Calculated properties

Crystal, Space group, System, Functional, Remark, Result
cubic Y2O3, Ia-3, "Zr on Y's site next to interstitial O, charge 0, spin 1/2, on the Y site with 6 O at a mean 2.28 Å, about C1 symmetry, nucleus: Zr with 7 O at 2.12 to 2.25 Å, part of the defect, 2.12 Å from the atom with the most spin", HSE06, this charge is never the stable one; the isotropic part is numerically unsure by about 3 MHz; the isotropic part lacks core polarization, isotropic ⁹¹Zr HFCC 15.0 MHz
pre-reactive complex for gas-phase ligand exchange between Sc(C2H5)2Cl and Zn(C2H5)2 to form Sc(C2H5)3 and Zn(C2H5)Cl, -, total electron spin 0, ωB97M-V//ωB97X-D3(BJ), not checked against measurements, "H(298 K) − ΣH(free reactants, 298 K) -103.7 kJ mol⁻¹"
alpha-quartz SiO2, P3221, "Bi on Si's site, charge 0, spin 1/2, about C1 symmetry, nucleus: O with 1 Si at 1.62 Å and 1 Bi at 2.07 Å, 3.94 Å from the atom with the most spin", r2SCAN on HSE06 geometries, in a test radical the isotropic part was over 25% off the all-electron value, ¹⁷O A_iso -94.7 MHz; ¹⁷O dipolar hyperfine coupling T (A∥ = a_iso + 2T) -42.1 MHz
amorphous phase of InGaZnO4 (3 K/ps quench), -, "O atom (neighbours Ga at 1.84 Å (which has 4 O), Zn at 1.95 Å (4 O), In at 2.12 Å (5 O)), defect-free quenched configuration #7, spectral broadening 1 eV, measured ZnO peak used as the energy calibration standard", r2SCAN with a full core hole, such values missed their lab check; a learned potential made the glass, "oxygen K-edge XAS onset (0.25 Mb cross-section threshold) 531.81 eV; O K-edge XAS centroid (528–548 eV) 538.61 eV; energy position of peak 1 of 3 in the O K-edge X-ray absorption near-edge structure 535.8 eV; E_peak (O K-edge XAS, 2nd of 3 peaks) 538.0 eV; energy of the 3rd of 3 absorption maxima at the oxygen K edge 542.9 eV"